Relaxed structures from a DFT study of Ga on Al's site near the interface of Al2O3 on GaN(0001)

They can include metastable forms and reference structures, such as a clean host or a free molecule. Learned potentials proposed many of the starting structures, and made any amorphous part.

A periodic cell (Al51Ga76H4N75O79, charge +1, net moment 1 μB), relaxed in HSE06:
285
Lattice="11.4785 0 0 -0.4415 11.47 0 -0.3313 -0.3754 23.6772" pbc="T T T"
N 0.788 10.106 0.043
N 8.728 2.469 0.118
N 2.523 4.017 0.072
N 10.944 4.801 0.132
N 6.531 0.189 0.237
N 0.323 1.705 0.198
N 4.731 6.284 0.203
N 6.949 8.573 0.173
N 3.893 9.377 0.189
N 1.668 7.076 0.26
N 10.045 7.85 0.309
N 9.15 10.897 0.285
N 7.843 5.523 0.449
Ga 5.14 1.49 0.682
Ga 2.149 2.207 0.706
Ga 7.316 3.669 0.728
Ga 2.537 10.645 0.749
Ga 10.467 3.02 0.788
Ga 4.3 4.477 0.769
Ga 1.231 5.251 0.809
Ga 3.454 7.596 0.838
Ga 5.648 9.857 0.84
Ga 10.96 11.353 0.807
Ga 8.295 0.73 0.861
Ga 9.664 6.049 0.886
Ga 6.471 6.838 0.87
Ga 0.346 8.386 0.851
Ga 8.677 9.101 0.906
N 5.177 1.458 2.668
N 2.106 2.216 2.673
N 10.495 2.988 2.731
N 7.387 3.737 2.706
N 4.3 4.505 2.725
N 1.223 5.276 2.747
N 2.535 10.637 2.71
N 10.947 11.388 2.744
N 8.282 0.706 2.782
N 9.623 6.036 2.807
N 6.509 6.817 2.797
N 3.425 7.58 2.768
N 0.347 8.348 2.779
N 8.715 9.105 2.821
N 5.639 9.873 2.771
Ga 6.499 0.203 3.38
Ga 3.424 0.949 3.351
Ga 0.35 1.709 3.368
Ga 8.728 2.49 3.394
Ga 5.621 3.226 3.357
Ga 2.541 3.987 3.373
Ga 10.95 4.754 3.419
Ga 7.834 5.518 3.388
Ga 4.736 6.286 3.393
Ga 1.662 7.058 3.409
Ga 10.058 7.834 3.426
Ga 6.949 8.604 3.442
Ga 3.86 9.374 3.387
Ga 0.792 10.13 3.413
Ga 9.176 10.9 3.413
N 6.513 0.193 5.322
N 3.419 0.946 5.304
N 0.343 1.702 5.319
N 8.736 2.479 5.337
N 5.637 3.234 5.305
N 2.534 3.992 5.324
N 7.843 5.527 5.327
N 4.748 6.299 5.332
N 1.657 7.051 5.35
N 3.862 9.367 5.331
N 10.941 4.756 5.357
N 10.058 7.822 5.361
N 6.962 8.604 5.37
N 0.78 10.116 5.35
N 9.18 10.892 5.353
Ga 4.307 4.507 5.941
Ga 11.387 -0.075 6
Ga 8.283 0.689 5.974
Ga 5.18 1.455 5.958
Ga 2.099 2.209 5.979
Ga 10.507 2.969 5.991
Ga 7.401 3.746 5.964
Ga 1.224 5.269 6.002
Ga 9.608 6.034 5.98
Ga 6.524 6.807 5.965
Ga 3.424 7.579 5.966
Ga 0.343 8.333 6.002
Ga 8.741 9.106 5.995
Ga 5.626 9.884 5.975
Ga 2.539 10.639 5.982
N -0.078 -0.091 7.949
N 8.29 0.675 7.919
N 5.172 1.455 7.898
N 2.093 2.204 7.934
N 10.517 2.958 7.942
N 7.409 3.746 7.906
N 4.31 4.516 7.876
N 9.605 6.027 7.923
N 6.537 6.821 7.902
N 3.423 7.581 7.908
N 0.346 8.319 7.947
N 8.761 9.099 7.936
N 5.628 9.89 7.915
N 2.529 10.633 7.924
N 1.216 5.266 7.965
Ga 8.735 2.459 8.539
Ga 5.63 3.238 8.507
Ga 2.569 3.981 8.543
Ga 4.765 6.306 8.493
Ga 6.974 8.624 8.523
Ga 3.86 9.371 8.544
Ga 6.509 0.21 8.562
Ga 3.419 0.935 8.581
Ga 0.346 1.672 8.627
Ga 10.903 4.754 8.581
Ga 7.839 5.535 8.56
Ga 1.675 7.062 8.58
Ga 10.064 7.795 8.589
Ga 0.787 10.09 8.616
Ga 9.192 10.888 8.585
N 5.627 3.255 10.43
N 4.781 6.323 10.413
N 6.488 0.255 10.507
N 3.395 0.925 10.53
N 8.742 2.463 10.469
N 2.601 3.977 10.497
N 7.812 5.538 10.518
N 10.069 7.759 10.537
N 6.987 8.672 10.451
N 3.853 9.38 10.48
N 9.216 10.893 10.53
N 0.342 1.636 10.616
N 10.877 4.749 10.551
N 1.7 7.033 10.559
N 0.8 10.022 10.577
Ga 7.39 3.723 11.038
Ga 1.227 5.219 10.993
Ga 10.477 2.932 11.131
Ga 4.376 4.559 11.064
Ga 6.511 6.874 11.068
Ga 3.492 7.592 11.081
Ga 8.773 9.115 11.088
Ga 5.631 9.928 11.061
Ga 8.282 0.684 11.167
Ga 5.14 1.521 11.159
Ga 2.119 2.213 11.182
Ga 0.34 8.239 11.246
Ga 2.537 10.615 11.202
Ga 9.535 6.026 11.261
Ga -0.51 11.273 11.296
H 8.335 0.669 12.708
O 1.124 5.022 12.822
O 6.588 7.39 12.832
O 4.77 1.923 12.936
O 7.312 3.35 12.852
O 4.782 4.776 12.91
O 3.896 7.515 12.881
O 9.08 8.968 12.917
O 5.334 10.003 12.876
O 1.829 2.438 13.019
O 10.405 2.994 13.065
O 9.04 6.145 13.119
O -0.243 10.705 13.095
O 2.558 10.827 13.086
O 0.236 7.848 13.152
Al 8.148 7.677 13.649
Al 5.603 3.288 13.717
Al 0.524 3.582 13.766
Al 5.303 8.394 13.798
Al 8.729 2.879 13.853
Al 4.054 6.078 13.898
Al 0.862 6.376 13.914
Al 4.162 10.897 13.935
Al 10.577 9.195 14.057
Al 1.139 11.114 14.3
Al 2.854 2.362 14.475
O 2.451 6.197 14.742
O 8.677 1.327 14.758
O -0.267 5.227 14.796
O 6.977 8.624 14.844
Al 9.362 5.737 14.882
O 5.546 0.46 15.005
O 4.11 3.56 14.956
O 4.259 9.423 14.971
O 8.966 4.027 15.123
O 5.09 6.867 15.062
O 9.659 7.63 15.083
O 3.064 0.725 15.205
O 0.447 0.766 15.187
O 6.659 2.95 15.187
O 0.724 9.604 15.227
O 9.461 10.246 15.215
O 1.372 3.132 15.334
Al 10.172 0.498 15.362
Al 7.036 1.163 15.576
O 7.545 5.95 15.66
Al 7.976 9.641 15.921
Al 6.515 7.329 16.111
Al 7.463 4.211 16.213
Al 4.514 0.833 16.484
Al 2.449 6.501 16.484
O 7.261 11.084 16.547
Al 0.65 1.979 16.624
Al -0.102 5.066 16.585
Al 4.288 3.939 16.662
Al 4.091 9.163 16.657
O 10.358 1.446 16.834
O 9.775 5.821 16.893
O 0.768 6.523 16.858
O 2.614 8.217 16.855
Al 0.99 9.07 16.876
Al 9.633 7.615 16.98
O 7.988 8.28 17.067
O 6.156 1.431 17.196
O 5.88 4.495 17.247
O 3.811 2.353 17.269
O 3.21 5.196 17.398
O 5.35 8.065 17.355
O 10.777 8.897 17.426
O 0.038 3.574 17.494
O 3.987 10.752 17.466
O 8.52 3.801 17.699
Al 9.547 2.433 18.003
Al 7.141 0.343 18.061
O 1.524 1.417 18.144
O 1.547 9.846 18.475
Al 9.105 5.355 18.553
O 8.492 1.165 18.742
Al 3.252 2.306 18.939
Al 5.815 4.63 19.012
O 9.686 7.181 18.953
Al 5.074 7.686 19.063
Al 10.288 9.331 19.089
Al 1.538 -0.025 19.208
O 5.915 10.772 19.252
O -0.631 11.041 19.301
Al 0.299 3.474 19.366
O 2.129 3.682 19.374
O 10.682 4.95 19.432
O 7.472 5.246 19.447
Al 2.922 5.321 19.37
O 4.647 6.01 19.378
O 3.742 8.808 19.442
O 8.695 10.109 19.389
Al 4.091 10.649 19.359
O 10.541 2.211 19.49
O 1.656 6.636 19.461
O 3.394 0.602 19.605
Al 1.928 8.442 19.65
Al 9.855 0.508 19.683
O 4.799 3.306 19.654
Al -0.223 6.663 19.795
Al 7.12 9.668 19.875
O 6.496 8.075 19.971
O 0.086 8.496 20.072
O 1.576 -0.28 21.136
O 6.727 2.126 21.326
O 0.528 3.641 21.312
O 3.074 5.138 21.306
Ga 7.621 5.138 21.28
O 3.971 10.624 21.328
O 9.304 0.634 21.417
Al 5.229 2.963 21.537
O 10.751 6.317 21.543
O 2.018 8.65 21.47
O 3.415 2.295 21.55
O 8.953 3.865 21.588
O 5.831 4.794 21.619
O 7.246 9.739 21.648
Al 3.162 0.463 21.672
O 7.999 6.884 21.805
O 4.814 7.644 21.762
O 10.026 9.255 21.766
Al 0.469 9.6 21.773
Al 8.323 2.122 21.914
Al 2.237 3.65 21.852
Al 10.613 4.535 21.928
Al 6.604 8.072 21.919
Al 4.477 5.908 22.026
Al 3.643 9.01 22.008
Al 8.764 10.474 22.143
Al 9.632 7.527 22.166
H 6.229 -0.224 22.895
H -0.03 1.309 22.857
H 1.341 6.736 22.919
N 3.081 0.525 23.65
N 5.249 2.875 23.661

A periodic cell (Al51Ga76H4N75O79), relaxed in HSE06:
285
Lattice="11.4785 0 0 -0.4415 11.47 0 -0.3313 -0.3754 23.6772" pbc="T T T"
N 0.794 10.098 0.045
N 8.737 2.46 0.12
N 2.525 4.014 0.081
N 10.955 4.794 0.129
N 7.862 5.506 0.081
N 6.535 0.181 0.242
N 0.334 1.696 0.199
N 4.743 6.275 0.174
N 6.956 8.567 0.159
N 3.9 9.374 0.19
N 1.682 7.071 0.261
N 10.05 7.842 0.299
N 9.153 10.896 0.285
Ga 5.156 1.492 0.679
Ga 2.156 2.203 0.705
Ga 7.349 3.732 0.687
Ga 2.543 10.638 0.748
Ga 10.472 3.016 0.774
Ga 4.31 4.476 0.754
Ga 1.226 5.251 0.807
Ga 9.591 6.018 0.815
Ga 6.543 6.769 0.781
Ga 3.477 7.585 0.825
Ga 0.345 8.369 0.842
Ga 5.662 9.839 0.834
Ga 10.963 11.346 0.802
Ga 8.297 0.734 0.858
Ga 8.683 9.091 0.886
N 5.183 1.451 2.67
N 2.111 2.211 2.676
N 10.5 2.982 2.725
N 7.395 3.736 2.682
N 4.305 4.5 2.717
N 1.227 5.272 2.748
N 6.528 6.797 2.737
N 2.539 10.632 2.712
N 10.952 11.383 2.744
N 8.287 0.699 2.784
N 9.613 6.025 2.76
N 3.435 7.572 2.761
N 0.354 8.34 2.776
N 8.722 9.099 2.809
N 5.645 9.864 2.769
Ga 3.43 0.945 3.346
Ga 5.637 3.224 3.337
Ga 6.505 0.194 3.372
Ga 0.352 1.706 3.362
Ga 8.726 2.492 3.375
Ga 2.547 3.985 3.364
Ga 10.942 4.757 3.392
Ga 7.839 5.508 3.363
Ga 4.76 6.282 3.363
Ga 1.672 7.052 3.399
Ga 10.058 7.814 3.396
Ga 6.955 8.578 3.409
Ga 3.866 9.367 3.377
Ga 0.795 10.122 3.406
Ga 9.178 10.892 3.402
N 6.516 0.189 5.32
N 3.422 0.943 5.305
N 0.346 1.699 5.319
N 8.739 2.477 5.33
N 5.641 3.231 5.296
N 2.538 3.99 5.322
N 10.942 4.755 5.344
N 7.847 5.523 5.314
N 4.757 6.296 5.315
N 1.663 7.048 5.345
N 10.061 7.814 5.344
N 3.864 9.363 5.327
N 0.783 10.113 5.349
N 9.183 10.887 5.349
N 6.965 8.594 5.35
Ga 4.313 4.506 5.929
Ga 11.389 -0.077 5.995
Ga 8.287 0.687 5.964
Ga 5.184 1.454 5.95
Ga 2.102 2.207 5.976
Ga 10.508 2.969 5.981
Ga 7.405 3.744 5.953
Ga 1.224 5.266 5.991
Ga 9.609 6.03 5.968
Ga 6.529 6.801 5.952
Ga 3.431 7.573 5.955
Ga 0.343 8.327 5.99
Ga 8.744 9.098 5.977
Ga 5.633 9.876 5.961
Ga 2.543 10.636 5.977
N -0.076 -0.09 7.949
N 8.292 0.675 7.916
N 5.173 1.456 7.896
N 2.095 2.206 7.936
N 10.518 2.958 7.94
N 7.412 3.746 7.901
N 4.311 4.517 7.871
N 9.606 6.026 7.917
N 6.54 6.819 7.896
N 3.425 7.579 7.903
N 0.346 8.318 7.942
N 8.764 9.096 7.925
N 5.631 9.887 7.907
N 2.531 10.634 7.924
N 1.215 5.266 7.961
Ga 8.736 2.459 8.538
Ga 5.632 3.24 8.503
Ga 2.569 3.984 8.543
Ga 4.767 6.305 8.489
Ga 6.976 8.622 8.515
Ga 3.862 9.37 8.539
Ga 6.51 0.208 8.554
Ga 3.421 0.937 8.582
Ga 0.347 1.675 8.629
Ga 10.903 4.754 8.579
Ga 7.841 5.534 8.557
Ga 1.676 7.061 8.576
Ga 10.064 7.794 8.585
Ga 0.789 10.089 8.613
Ga 9.193 10.885 8.578
N 5.629 3.262 10.428
N 4.782 6.326 10.411
N 6.988 8.675 10.446
N 6.486 0.256 10.501
N 3.396 0.933 10.536
N 8.739 2.464 10.473
N 2.599 3.983 10.503
N 7.812 5.54 10.518
N 10.069 7.759 10.537
N 3.852 9.382 10.478
N 9.217 10.893 10.524
N 0.343 1.642 10.624
N 10.874 4.751 10.552
N 1.697 7.035 10.559
N 0.801 10.024 10.576
Ga 7.39 3.726 11.047
Ga 1.222 5.223 11.003
Ga 10.473 2.936 11.141
Ga 4.376 4.563 11.069
Ga 6.512 6.878 11.068
Ga 3.49 7.594 11.082
Ga 8.773 9.116 11.089
Ga 5.63 9.93 11.059
Ga 8.28 0.681 11.166
Ga 5.145 1.529 11.163
Ga 2.121 2.221 11.2
Ga 2.538 10.619 11.205
Ga 9.532 6.028 11.271
Ga 0.338 8.242 11.251
Ga -0.51 11.276 11.294
H 8.321 0.646 12.705
O 1.093 5.037 12.834
O 6.589 7.399 12.831
O 4.792 1.944 12.936
O 7.313 3.375 12.868
O 4.764 4.783 12.916
O 3.889 7.516 12.881
O 9.079 8.969 12.918
O 5.33 10.004 12.874
O 1.837 2.466 13.038
O 10.392 3.011 13.077
O 9.034 6.144 13.131
O -0.244 10.714 13.091
O 2.556 10.839 13.09
O 0.226 7.857 13.16
Al 5.599 3.311 13.74
Al 8.146 7.682 13.661
Al 0.509 3.595 13.785
Al 5.3 8.393 13.803
Al 8.72 2.909 13.881
Al 4.035 6.082 13.91
Al 0.835 6.383 13.937
Al 4.162 10.899 13.937
Al 10.573 9.21 14.065
Al 1.131 11.138 14.305
Al 2.841 2.401 14.52
O 8.656 1.338 14.747
O 2.432 6.206 14.749
O -0.291 5.239 14.824
O 6.97 8.63 14.848
Al 9.335 5.745 14.911
O 5.534 0.475 15.004
O 4.119 3.59 14.993
O 4.255 9.429 14.972
O 5.086 6.873 15.055
O 9.64 7.631 15.1
O 3.047 0.747 15.21
O 0.422 0.785 15.176
O 6.654 2.981 15.217
O 8.966 4.03 15.172
O 0.708 9.626 15.231
O 9.446 10.255 15.21
O 1.355 3.146 15.35
Al 10.148 0.51 15.363
Al 7.024 1.178 15.581
O 7.525 5.951 15.662
Al 7.968 9.646 15.932
Al 6.502 7.333 16.12
Al 7.458 4.227 16.284
Al 4.502 0.844 16.491
Al 2.424 6.499 16.497
O 7.259 11.099 16.547
Al 0.628 1.983 16.631
Al -0.157 5.078 16.627
Al 4.338 3.961 16.72
Al 4.071 9.165 16.659
O 10.332 1.457 16.83
O 2.589 8.223 16.839
O 0.746 6.518 16.873
Al 0.971 9.087 16.884
O 9.73 5.831 16.953
Al 9.613 7.614 17.019
O 7.968 8.285 17.077
O 6.15 1.44 17.195
O 3.811 2.365 17.274
O 5.327 8.063 17.349
O 5.912 4.518 17.363
O 3.221 5.216 17.403
O 10.761 8.906 17.433
O 0.003 3.57 17.502
O 3.975 10.76 17.458
O 8.509 3.82 17.761
Al 9.558 2.459 18.021
Al 7.146 0.368 18.065
O 1.509 1.403 18.12
O 1.543 9.854 18.47
O 8.497 1.183 18.749
Al 9.057 5.36 18.686
Al 3.284 2.323 18.957
O 9.695 7.222 18.991
Al 5.061 7.69 19.063
Al 10.27 9.313 19.112
Al 1.528 -0.018 19.202
Al 5.873 4.643 19.191
O 5.902 10.808 19.246
O 2.13 3.685 19.347
O -0.634 11.028 19.307
Al 0.306 3.477 19.377
O 10.704 4.966 19.443
Al 2.916 5.33 19.368
O 4.632 6.023 19.409
O 3.734 8.823 19.424
O 8.682 10.123 19.376
Al 4.084 10.661 19.355
O 10.564 2.2 19.49
O 1.66 6.653 19.45
O 3.384 0.608 19.599
Al 9.86 0.508 19.681
O 4.794 3.27 19.659
O 7.519 5.219 19.666
Al 1.929 8.455 19.651
Al -0.209 6.671 19.813
Al 7.105 9.706 19.876
O 6.472 8.123 19.95
O 0.1 8.506 20.084
O 1.575 -0.273 21.137
O 0.541 3.627 21.308
O 3.022 5.154 21.301
O 3.968 10.63 21.324
O 9.319 0.633 21.413
O 6.727 2.104 21.357
Al 5.227 2.944 21.548
O 5.742 4.764 21.516
O 2.028 8.66 21.471
O 3.402 2.292 21.557
O 9.013 3.803 21.57
O 10.773 6.318 21.557
O 7.228 9.785 21.645
Al 3.158 0.464 21.676
Ga 7.608 5.128 21.703
O 8.03 6.999 21.727
O 4.817 7.652 21.753
O 10.036 9.281 21.757
Al 0.473 9.607 21.771
Al 8.342 2.124 21.907
Al 2.235 3.651 21.865
Al 10.621 4.519 21.921
Al 6.617 8.097 21.896
Al 4.452 5.909 21.988
Al 3.652 9.015 22.011
Al 8.762 10.483 22.142
Al 9.644 7.545 22.15
H 6.242 -0.227 22.901
H -0.02 1.301 22.857
H 1.346 6.724 22.92
N 3.089 0.521 23.655
N 5.258 2.872 23.663

A periodic cell (Al51Ga76H4N75O79, charge +2), relaxed in HSE06:
285
Lattice="11.4785 0 0 -0.4415 11.47 0 -0.3313 -0.3754 23.6772" pbc="T T T"
N 0.792 10.095 0.047
N 8.732 2.46 0.122
N 2.522 4.011 0.071
N 10.949 4.793 0.122
N 7.857 5.504 0.084
N 6.531 0.178 0.242
N 0.329 1.694 0.196
N 4.74 6.272 0.175
N 6.952 8.565 0.163
N 3.896 9.371 0.186
N 1.678 7.069 0.26
N 10.045 7.841 0.304
N 9.148 10.896 0.285
Ga 5.149 1.49 0.666
Ga 2.153 2.203 0.687
Ga 7.342 3.733 0.675
Ga 4.303 4.474 0.74
Ga 2.539 10.635 0.734
Ga 8.293 0.734 0.847
Ga 10.468 3.017 0.759
Ga 1.222 5.248 0.788
Ga 9.586 6.016 0.803
Ga 6.539 6.767 0.771
Ga 3.473 7.583 0.812
Ga 0.34 8.367 0.833
Ga 5.656 9.837 0.821
Ga 10.96 11.343 0.79
Ga 8.678 9.092 0.876
N 5.18 1.445 2.67
N 2.109 2.206 2.671
N 10.5 2.978 2.722
N 7.394 3.733 2.683
N 4.302 4.495 2.714
N 1.226 5.267 2.741
N 6.526 6.792 2.737
N 2.537 10.626 2.71
N 10.951 11.379 2.741
N 8.285 0.696 2.782
N 9.613 6.02 2.758
N 3.433 7.568 2.758
N 0.353 8.335 2.775
N 8.72 9.096 2.809
N 5.643 9.86 2.766
Ga 3.429 0.938 3.336
Ga 5.637 3.217 3.326
Ga 6.506 0.188 3.363
Ga 0.352 1.701 3.352
Ga 8.728 2.487 3.366
Ga 2.546 3.977 3.353
Ga 10.943 4.751 3.383
Ga 7.841 5.502 3.354
Ga 4.76 6.275 3.352
Ga 1.671 7.045 3.389
Ga 10.058 7.808 3.385
Ga 6.956 8.573 3.399
Ga 3.866 9.36 3.367
Ga 0.794 10.116 3.397
Ga 9.179 10.887 3.393
N 6.516 0.185 5.316
N 3.42 0.939 5.301
N 0.345 1.695 5.315
N 8.739 2.473 5.325
N 5.64 3.227 5.291
N 2.536 3.985 5.317
N 10.941 4.751 5.34
N 7.847 5.52 5.31
N 4.756 6.293 5.309
N 1.661 7.044 5.341
N 10.06 7.811 5.34
N 6.965 8.591 5.345
N 3.863 9.359 5.322
N 0.781 10.108 5.345
N 9.184 10.884 5.345
Ga 5.179 1.453 5.944
Ga 7.402 3.744 5.949
Ga 4.308 4.504 5.924
Ga 6.525 6.801 5.949
Ga 11.386 -0.077 5.993
Ga 8.284 0.687 5.96
Ga 2.098 2.206 5.975
Ga 10.506 2.968 5.98
Ga 1.22 5.264 5.99
Ga 9.607 6.029 5.967
Ga 3.426 7.571 5.952
Ga 0.339 8.326 5.989
Ga 8.741 9.098 5.974
Ga 5.629 9.875 5.957
Ga 2.538 10.634 5.974
N -0.071 -0.096 7.946
N 8.296 0.668 7.91
N 5.175 1.448 7.888
N 2.097 2.199 7.932
N 10.523 2.951 7.937
N 7.417 3.739 7.894
N 4.313 4.51 7.865
N 9.609 6.02 7.914
N 6.543 6.813 7.89
N 3.427 7.571 7.897
N 0.348 8.311 7.939
N 8.767 9.089 7.921
N 5.632 9.88 7.9
N 2.532 10.627 7.919
N 1.218 5.259 7.956
Ga 8.743 2.45 8.543
Ga 5.64 3.231 8.504
Ga 4.774 6.295 8.494
Ga 6.982 8.612 8.522
Ga 3.867 9.358 8.543
Ga 6.516 0.199 8.555
Ga 3.426 0.926 8.588
Ga 0.353 1.665 8.641
Ga 2.575 3.975 8.55
Ga 10.909 4.745 8.589
Ga 7.848 5.525 8.565
Ga 1.68 7.051 8.584
Ga 10.07 7.783 8.595
Ga 0.793 10.078 8.623
Ga 9.2 10.875 8.585
N 5.635 3.255 10.419
N 4.788 6.318 10.408
N 6.99 8.67 10.443
N 6.493 0.249 10.491
N 3.4 0.924 10.531
N 8.747 2.452 10.47
N 2.605 3.977 10.501
N 7.817 5.534 10.516
N 10.072 7.75 10.538
N 3.855 9.375 10.471
N 9.227 10.882 10.523
N 0.348 1.634 10.623
N 10.877 4.744 10.55
N 1.702 7.029 10.554
N 0.805 10.013 10.576
Ga 1.223 5.218 11.017
Ga 7.392 3.721 11.054
Ga 4.378 4.556 11.081
Ga 6.513 6.875 11.085
Ga 3.491 7.59 11.093
Ga 8.773 9.112 11.108
Ga 5.629 9.928 11.074
Ga 8.28 0.677 11.175
Ga 5.147 1.524 11.167
Ga 2.124 2.216 11.213
Ga 10.475 2.932 11.16
Ga 2.537 10.613 11.22
Ga 9.534 6.023 11.293
Ga 0.338 8.235 11.272
Ga -0.507 11.273 11.317
H 8.33 0.604 12.71
O 1.095 5.037 12.835
O 6.599 7.406 12.833
O 4.791 1.941 12.925
O 7.317 3.357 12.86
O 4.783 4.781 12.911
O 3.904 7.516 12.877
O 9.087 8.963 12.921
O 5.322 10.014 12.875
O 1.838 2.463 13.035
O 10.394 3.011 13.078
O 9.039 6.138 13.134
O -0.24 10.71 13.096
O 2.551 10.825 13.084
O 0.232 7.846 13.156
Al 5.603 3.299 13.748
Al 8.154 7.68 13.682
Al 0.51 3.6 13.799
Al 5.307 8.405 13.817
Al 8.717 2.91 13.897
Al 4.054 6.082 13.91
Al 0.848 6.382 13.953
Al 4.151 10.915 13.953
Al 10.576 9.204 14.09
Al 1.135 11.121 14.327
Al 2.843 2.387 14.52
O 8.666 1.329 14.736
O 2.453 6.196 14.739
O -0.275 5.228 14.828
O 6.973 8.638 14.85
Al 9.347 5.743 14.924
O 5.548 0.486 15.001
O 4.127 3.577 14.983
O 4.261 9.439 14.974
O 5.095 6.88 15.055
O 9.638 7.633 15.097
O 3.07 0.721 15.186
O 0.438 0.768 15.206
O 6.674 2.981 15.207
O 8.97 4.035 15.176
O 0.701 9.593 15.226
O 9.449 10.26 15.214
O 1.369 3.132 15.343
Al 10.159 0.516 15.377
Al 7.038 1.177 15.584
O 7.535 5.961 15.662
Al 7.969 9.654 15.938
Al 6.508 7.34 16.13
Al 7.457 4.235 16.281
Al 4.519 0.847 16.493
Al 2.451 6.514 16.483
Al 0.634 2.007 16.644
Al -0.128 5.118 16.636
O 7.266 11.108 16.553
Al 4.327 3.959 16.713
Al 4.085 9.178 16.664
O 10.331 1.512 16.817
O 0.75 6.603 16.802
O 2.62 8.226 16.839
Al 0.963 9.017 16.876
O 9.748 5.835 16.953
Al 9.602 7.616 17.03
O 7.963 8.291 17.08
O 6.157 1.452 17.194
O 3.804 2.36 17.259
O 5.903 4.523 17.345
O 3.201 5.21 17.398
O 5.333 8.069 17.354
O 10.745 8.907 17.433
O 0.07 3.617 17.508
O 3.986 10.769 17.464
O 8.503 3.833 17.761
Al 9.523 2.457 18.03
Al 7.137 0.369 18.07
O 1.52 1.417 18.133
O 1.533 9.834 18.46
Al 9.055 5.364 18.692
O 8.49 1.177 18.757
Al 3.262 2.311 18.939
O 9.684 7.21 18.995
Al 5.06 7.69 19.064
Al 10.276 9.331 19.106
Al 1.533 -0.03 19.19
Al 5.865 4.641 19.171
O 5.904 10.806 19.252
O -0.632 11.042 19.294
Al 0.306 3.481 19.374
O 2.136 3.683 19.377
Al 2.908 5.333 19.366
O 4.625 6.021 19.405
O 1.641 6.651 19.43
O 3.733 8.822 19.439
O 8.689 10.126 19.4
Al 4.089 10.659 19.361
O 10.556 2.212 19.476
O 10.692 4.962 19.468
O 3.382 0.601 19.603
O 4.792 3.264 19.646
Al 1.924 8.452 19.647
Al 9.864 0.515 19.685
O 7.506 5.217 19.665
Al -0.222 6.675 19.824
Al 7.106 9.704 19.878
O 6.471 8.121 19.955
O 0.089 8.511 20.089
O 1.573 -0.283 21.135
O 0.531 3.614 21.312
O 3.01 5.167 21.303
O 3.97 10.63 21.331
O 9.325 0.639 21.42
O 6.717 2.091 21.367
Al 5.218 2.939 21.515
O 5.733 4.755 21.526
O 2.022 8.646 21.473
O 3.407 2.289 21.563
O 8.999 3.802 21.573
O 10.773 6.323 21.569
Al 3.156 0.46 21.659
Ga 7.597 5.126 21.683
O 8.024 6.992 21.736
O 7.222 9.784 21.651
Al 2.232 3.649 21.837
O 4.817 7.647 21.761
O 10.035 9.28 21.774
Al 0.468 9.599 21.761
Al 8.336 2.122 21.901
Al 10.612 4.519 21.898
Al 6.614 8.094 21.887
Al 4.448 5.907 21.98
Al 3.648 9.009 21.995
Al 9.637 7.547 22.149
Al 8.759 10.483 22.133
H 6.236 -0.228 22.899
H -0.026 1.299 22.854
H 1.343 6.724 22.918
N 3.085 0.518 23.655
N 5.255 2.868 23.672
